Calculations on MoMnP2 (space group P63/mmc) with r²SCAN yield a formation energy per atom of -0.63 eV per atom.
Calculations on MnPbK2Br6 (space group No. 148) with r²SCAN+U+rVV10 shifted to the HSE06 gap yield a direct absorption onset at α = 1 μm⁻¹ of 4.04 eV, a calculated absorption edge offset above Eg of 0.17 eV, a direct absorption onset at α = 10 μm⁻¹ of 4.35 eV, a linear absorption coefficient (direct transitions, 589 nm) of 0.00 per μm and a limiting efficiency of a 0.5-micrometre-thick solar cell based on the direct absorption spectrum of 0.0 %.